Computed values

| formula | symmetry | theory | remark | highest optical phonon frequency at Γ [cm⁻¹] |
|---|---|---|---|---|
| trigonal InAl2 | P-3m1, No. 164 | r2SCAN | without LO-TO splitting | 269 |
| FeNi5 | Cmmm | SevenNet-l3i5 (machine-learned potential) | without LO-TO splitting | 272 |
| orthorhombic HfTi2Pd4Sb4 | Ama2, No. 40 | PET-OMat-S (machine-learned potential) | without LO-TO splitting | 238 |
| tetragonal Ag2ZnSiTe4 | I-4, No. 82 | PET-OMat-S (machine-learned potential) | without LO-TO splitting | 321 |
| orthorhombic MnCoZn4 | Immm, No. 71 | MACE-MPA-0 (machine-learned potential) | without LO-TO splitting | 234 |
| Nb15Mo | Cmmm | MACE-MPA-0 (machine-learned potential) | without LO-TO splitting | 223 |
| rhombohedral Ca2BiSbO6 | R-3, No. 148 | MACE-MPA-0 (machine-learned potential) | without LO-TO splitting | 656 |
| Nb2TaVPb4Sb4 | I4mm | PET-OMat-S (machine-learned potential) | without LO-TO splitting | 210 |